Simulation summary

When a C_N-C_N pair in h-BN in P6_3/mmc (at the measured lattice, charge -1, spin 1/2, about C2v symmetry, nucleus: B with 3 N at 1.43 to 1.46 Å, 2.91 Å from the atom with the most spin, mean of 2 alike) is calculated with HSE06 (remark: in a test radical the isotropic part was over 25% off the all-electron value), the principal ¹¹B hyperfine value (smallest in size) is -0.66 MHz, the principal ¹¹B hyperfine value (middle in size) is -1.52 MHz, the principal ¹¹B hyperfine value (largest in size) is -2.22 MHz and the core-polarization part of the isotropic ¹¹B hyperfine coupling is 0.27 MHz. When a Sc_Mg-B_Mg pair in rock-salt MgO (charge -1, spin 1/2, about Cs symmetry, nucleus: B with 1 O at 1.37 Å, 2 Mg at 2.33 Å and 1 Sc at 2.38 Å, part of the defect and with the most spin) is calculated with HSE06 (remark: in a test radical the isotropic part was over 25% off the all-electron value), the principal ¹¹B hyperfine value (smallest in size) is 207 MHz, the principal ¹¹B hyperfine value (middle in size) is 212 MHz, the principal ¹¹B hyperfine value (largest in size) is 321 MHz and the core-polarization part of the isotropic ¹¹B hyperfine coupling is -42.2 MHz.